Calculated properties

compound & symmetry & functional & result & lab value \\
\hline
zirconium(IV) telluride & #166 & r2SCAN+D3(BJ) & unit cell dimension a 3.986 Å; lattice parameter c 20.91 Å; density 5.999 g/cm^3; mean nearest-neighbour distance 2.904 Å; min. Te–1NN distance 2.904 Å; longest Te bond length in the first coordination shell 2.904 Å & ZrTe2 (P-3m1): density = 6.38 g/cm³ \\
LaAuAs (lanthanum gold arsenide) & #194 & HISS & V/N 24 Å3/atom & - \\